DFT results

According to PBE, orthorhombic SnTiBa<sub>2</sub>O<sub>6</sub> (Amm2) has a mean atomic volume of 14.4 Å³/atom. At the PET-OMAD-S (machine-learned potential) level, hexagonal Sr<sub>2</sub>KAsI<sub>2</sub> (P-6m2) shows a mean atomic volume of 36.7 Å³/atom.